First-principles data

1. gaseous Dy(C10H10F7O2)3(phen) (C10H10F7O2 has SMILES CC(C)(C)C(=O)C=C([O-])C(F)(F)C(F)(F)C(F)(F)F), from the P21/c crystal, 4 f.u. per primitive cell: rev-vdW-DF2 total dipole moment μ$_{tot}$ 9.82 D, average Dy-O bond distance 2.312 angstrom, average Dy-N bond distance 2.549 angstrom
2. gaseous Sn(NH2)3Cl: ωB97X-D3(BJ) μ$_{tot}$ 0.44 D
3. gaseous Mo(N(CH3)2)Cp2Cl: ωB97X-D3(BJ) μ$_{tot}$ 5.21 D
4. gaseous Ta(OH)3Br2: ωB97X-D3(BJ) μ$_{tot}$ 1.69 D